First-principles data

When Ba3Ti2O7 (space group Fmm2) is calculated with r²SCAN, the elastic constant (C11) is 219 GPa, the elastic constant (C12) is 76.1 GPa, the elastic constant (C13) is 9.9 GPa, the elastic constant (C22) is 204 GPa, the elastic constant (C23) is 74.3 GPa and the elastic constant (C33) is 186 GPa. We ran r²SCAN on Ca2InGaO5 (space group Cmc2_1) and found that its elastic constant (C44) is 65.6 GPa, its elastic constant (C55) is 57.1 GPa and its elastic constant (C66) is 65.2 GPa. We ran r²SCAN on ZrOS (space group P2_13) and found that its elastic constant (C11) is 217 GPa, its elastic constant (C12) is 106 GPa and its elastic constant (C44) is 60.4 GPa. When Ni2InSbO6 (space group R3) is calculated with r²SCAN+U and HSE06, the elastic constant (C11) is 310 GPa, the elastic constant (C12) is 146 GPa, the elastic constant (C13) is 127 GPa, the elastic constant (C33) is 267 GPa, the elastic constant (C44) is 87.6 GPa and the elastic constant (C14) is 0.4 GPa. When Rb2Bi2(SeO3)3F2 (space group Cm) is calculated with r²SCAN, the elastic constant (C46) is -0.3 GPa. When vuagnatite (CaAlSiO4(OH)) is calculated with r²SCAN, the elastic constant (C44) is 83.3 GPa, the elastic constant (C55) is 95.7 GPa and the elastic constant (C66) is 78.1 GPa. We ran r²SCAN+rVV10 and r²SCAN on ordered Mg0.5Zn0.5Te (space group I-42d) and found that its elastic constant (C11) is 60.6 GPa, its elastic constant (C12) is 37.3 GPa, its elastic constant (C13) is 37.7 GPa, its elastic constant (C33) is 57.7 GPa, its elastic constant (C44) is 24.9 GPa and its elastic constant (C66) is 23.4 GPa. We ran r²SCAN on Ga4B6O15 (space group R3) and found that its elastic constant (C11) is 129 GPa, its elastic constant (C12) is 47.4 GPa, its elastic constant (C13) is 74.4 GPa, its elastic constant (C33) is 340 GPa, its elastic constant (C44) is 75.2 GPa and its elastic constant (C14) is -13.6 GPa. When Lu(CH3ON)2(HCO2)3 (space group C2) is calculated with r²SCAN, the elastic constant (C46) is 0.9 GPa. We ran r²SCAN on ordered CdGe0.5Si0.5P2 (space group I-4) and found that its elastic constant (C16) is 0.6 GPa. When stillwellite-type BaBPO5 is calculated with r²SCAN, the elastic constant (C11) is 147 GPa, the elastic constant (C12) is 59.5 GPa, the elastic constant (C13) is 40.4 GPa, the elastic constant (C33) is 238 GPa, the elastic constant (C44) is 36.3 GPa and the elastic constant (C14) is 4.2 GPa. When Ni2FeTaO6 (space group R3) is calculated with r²SCAN+U and HSE06, the elastic constant (C11) is 325 GPa, the elastic constant (C12) is 149 GPa, the elastic constant (C13) is 140 GPa, the elastic constant (C33) is 297 GPa, the elastic constant (C44) is 79.8 GPa and the elastic constant (C14) is 5.5 GPa.